Simulation summary

r²SCAN+D4 predicts that α-B (R-3m) (remark: without LO-TO splitting) has an ω_max(Γ) of 1201 cm^-1.
PET-OMat-S (machine-learned potential) predicts that ZrTi3S8 (R-3m) (at 1.5 GPa) (remark: without LO-TO splitting) has an ω_max(Γ) of 366 cm^-1.
DFT-PBEsol predicts that Cu2AuAsTe4 (I-42m) (remark: without LO-TO splitting) has an ω_max(Γ) of 192 cm^-1.
PET-OMAD-S (machine-learned potential) gives CuMgSi (P4/nmm) (remark: without LO-TO splitting) an ω_max(Γ) of 328 cm^-1.